First-principles data

- single Ru adatom at a square-microfacet (A-type) step on the Re(0001) surface: transition-state theory on RPBE with r2SCAN+rVV10's prefactor (remark: the same calculation in r2SCAN+rVV10 missed its lab check on barriers) rate per path of hopping on the terrace (25 °C) 690 s⁻¹, rate per path of hopping on the terrace (100 °C) 64000 s⁻¹, rate per path of hopping on the terrace (250 °C) 1.1e+07 s⁻¹, rate per path of hopping on the terrace (400 °C) 2e+08 s⁻¹